First-principles data

r2SCAN run on rutile MgF2 [P42/mnm], S on F's site finished: nearest-neighbor S-F distance (charge state +4) = 1.61 Å, sulfur displacement from the lattice site in the +4 charge state = 1.62 Å, nearest-neighbor S-F distance (charge state +3) = 1.63 Å, sulfur displacement from the lattice site in the +3 charge state = 1.61 Å, nearest-neighbor S-F distance (charge state +2) = 1.66 Å, sulfur displacement from the lattice site in the +2 charge state = 1.22 Å